Calculated properties

At the OFR2 level, AsAuO2Ti4 (P-6m2, hexagonal) (remark: doubtful: it includes the strain energy of another functional's geometry) shows a ΔEf of -1.54 eV/atom.
According to DFT-r2SCAN, SnTe4Ti (I-4, tetragonal) has a ΔEf of -0.34 eV/atom.
At the DFT-r2SCAN level, Al2As2InN (P3m1, trigonal) shows a ΔEf of -0.47 eV/atom.
At the PET-OMAD-S (machine-learned potential) level, Al2AsGa2P3 (P3m1, trigonal) shows a ΔEf of -0.45 eV/atom.
At the DFT-HSE06 level, ScNb2Mg (P4/mmm) shows a ΔEf of 0.24 eV/atom.
According to optB88-vdW, CdCu2GeS2Se2 (C2, monoclinic) (remark: doubtful: it includes the strain energy of another functional's geometry) has a ΔEf of -0.42 eV/atom.
According to SevenNet-0 (machine-learned potential), CFO3Tl3 (P6_3/m, hexagonal) has a ΔEf of -1.33 eV/atom.
At the MACE-MPA-0 (machine-learned potential) level, Ir2Mg2Y (I4/mmm, tetragonal) shows a ΔEf of -0.41 eV/atom.